DFT results

DFT (r2SCAN) predicts that the (100) surface of Nb2Si (I4/mcm) (9.2 Å film) has a vacuum work function of 3.50 eV. MS-B86bl predicts that LuScO2(11-20) (R-3m, #166) (6.9 Å thick film) has a vacuum work function of 2.39 eV. DFT (LDA) predicts that ZrMnPt2(100) (I4/mmm, #139) (6.0 Å thick film) has a vacuum work function of 4.10 eV. SOGGA gives La6RhSn2(10-10) (P-62m, #189) (14.7 Å thick film) a vacuum work function of 2.45 eV.